Calculated properties

ligand-exchange intermediate for ScCl3(g) + In(CH3)3(g) → Sc(CH3)Cl2(g) + In(CH3)2Cl(g), in the singlet state, with the new bonds and those yet to be cleaved
functional: PBE0-D3(BJ)//ωB97X-D3(BJ)
remark: not checked against measurements
enthalpy relative to the separated reactants at 298 K: -131.0 kJ/mol

pre-reactive complex in the gas-phase reaction of IrCl3 with (CH3)3CNH2 forming Ir((CH3)3CNH)Cl2 and HCl, 2S+1 = 3
functional: ωB97M-V//ωB97X-D3(BJ)
remark: not checked against measurements; strong spin-orbit coupling is left out
enthalpy relative to the separated reactants at 298 K: -199.7 kJ/mol

product-side complex on the gas-phase abstraction pathway from Al(C2H5)3 + O to Al(CH3CH)(C2H5)2 + OH, 2S+1 = 3
functional: PBE0-D3(BJ)//ωB97X-D3(BJ)
remark: not checked against measurements
enthalpy relative to the separated reactants at 298 K: -295.5 kJ/mol

reactant complex of the gas-phase silylation Cu(dmap)2 + SiH2Cl2 → Cu(SiHCl2)(dmap) + Hdmap, doublet; Hdmap: 1-dimethylamino-2-propanol, dmap: 1-dimethylamino-2-propoxide
functional: r²SCAN-D4//ωB97X-D3(BJ)
remark: not checked against measurements
enthalpy relative to the separated reactants at 298 K: -50.0 kJ/mol

product complex of the gas-phase ligand exchange Sc(N(CH3)2)3 + Al(CH3)3 → Sc(N(CH3)2)2(CH3) + Al(N(CH3)2)(CH3)2, singlet spin state
functional: r²SCAN-D4//ωB97X-D3(BJ)
remark: not checked against measurements
enthalpy relative to the separated reactants at 298 K: -221.0 kJ/mol

reactant complex of the gas-phase protolysis Pt(MeCp)(CH3)Cl2 + HCl → Pt(MeCp)Cl3 + CH4, singlet spin state
functional: ωB97M-V//ωB97X-D3(BJ)
remark: not checked against measurements
enthalpy relative to the separated reactants at 298 K: -33.4 kJ/mol

the reactant complex of the gas-phase oxidative addition Ru(cymene) + HBr → RuH(cymene)Br, triplet; cymene: p-cymene
functional: r²SCAN-D4//ωB97X-D3(BJ) (ωB97X-V for some structures)
remark: not checked against measurements
enthalpy relative to the separated reactants at 298 K: -71.7 kJ/mol

gas-phase MoOCl3 + Al(C2H5)3 ligand-exchange product complex before dissociation into MoO(C2H5)Cl2 and Al(C2H5)2Cl, doublet state
functional: PW6B95-D3(BJ)//ωB97X-D3(BJ)
remark: not checked against measurements
enthalpy relative to the separated reactants at 298 K: -204.0 kJ/mol